{"formula": "HfTiN2Br2", "sg": "Pmm2", "xc": "MACE-MPA-0+D3(BJ) (machine-learned potential)", "volume per atom [Å³ per atom]": 19.3}